[r²SCAN] B19 IrW (Pmma, no. 51), r2SCAN cell and atomic positions, with c > a > b: vF (Fermi-surface average) = 6.88 ×10⁵ m/s